CuGaGeS$_4$ [I$\bar{4}$], T = 600 K by r²SCAN → 3rd-order/2nd-order force ratio in percent for thermal displacements with classical statistics 25, percent 4-phonon contribution to τ⁻¹ of heat-carrying phonons 20, percentage of κ$_{lat}$ carried by phonon coherences 3
löllingite (iron diarsenide), T = 600 K by r²SCAN → 3rd-order/2nd-order force ratio in percent for thermal displacements with classical statistics 17, percent 4-phonon contribution to τ⁻¹ of heat-carrying phonons 11, percentage of κ$_{lat}$ carried by phonon coherences 1
Ba$_3$CrNb$_2$O$_9$ [P$\bar{3}$m1], T = 600 K by r²SCAN+U → 3rd-order/2nd-order force ratio in percent for thermal displacements with classical statistics 20, percent 4-phonon contribution to τ⁻¹ of heat-carrying phonons 7, percentage of κ$_{lat}$ carried by phonon coherences 13
Co$_2$O(PO$_4$) [C2/c], T = 600 K by r²SCAN+U → 3rd-order/2nd-order force ratio in percent for thermal displacements with classical statistics 20, percent 4-phonon contribution to τ⁻¹ of heat-carrying phonons 20, percentage of κ$_{lat}$ carried by phonon coherences 22
YNi$_2$SbO$_6$ [R3], T = 600 K by r²SCAN+U → 3rd-order/2nd-order force ratio in percent for thermal displacements with classical statistics 20, percent 4-phonon contribution to τ⁻¹ of heat-carrying phonons 6, percentage of κ$_{lat}$ carried by phonon coherences 11
MgSb$_2$S$_4$ [C2/m], T = 300 K by r²SCAN+rVV10 → 3rd-order/2nd-order force ratio in percent for thermal displacements with classical statistics 18, percent 4-phonon contribution to τ⁻¹ of heat-carrying phonons 6, percentage of κ$_{lat}$ carried by phonon coherences 5
Ag$_2$CdSiS$_4$ [I$\bar{4}$2m], T = 300 K by r²SCAN → 3rd-order/2nd-order force ratio in percent for thermal displacements with classical statistics 21, percent 4-phonon contribution to τ⁻¹ of heat-carrying phonons 32, percentage of κ$_{lat}$ carried by phonon coherences 24
kutnohorite CaMn(CO$_3$)$_2$, T = 600 K by r²SCAN+U → 3rd-order/2nd-order force ratio in percent for thermal displacements with classical statistics 18, percent 4-phonon contribution to τ⁻¹ of heat-carrying phonons 30, percentage of κ$_{lat}$ carried by phonon coherences 26
MnTi$_2$O$_5$ [C2/c], T = 600 K by r²SCAN+U → 3rd-order/2nd-order force ratio in percent for thermal displacements with classical statistics 21, percent 4-phonon contribution to τ⁻¹ of heat-carrying phonons 11, percentage of κ$_{lat}$ carried by phonon coherences 33
Sr$_2$Ca$_2$As$_2$O [I4/mmm], T = 300 K by r²SCAN+rVV10 → 3rd-order/2nd-order force ratio in percent for thermal displacements with classical statistics 15, percent 4-phonon contribution to τ⁻¹ of heat-carrying phonons 12, percentage of κ$_{lat}$ carried by phonon coherences 3
zirconium tritelluride [P2$_1$/m], T = 300 K by r²SCAN+rVV10 → 3rd-order/2nd-order force ratio in percent for thermal displacements with classical statistics 19, percent 4-phonon contribution to τ⁻¹ of heat-carrying phonons 5, percentage of κ$_{lat}$ carried by phonon coherences 2
DySI [Pmmn], at 600 K by r²SCAN+rVV10 → 3rd-order/2nd-order force ratio in percent for thermal displacements with classical statistics 27, percent 4-phonon contribution to τ⁻¹ of heat-carrying phonons 32, percentage of κ$_{lat}$ carried by phonon coherences 8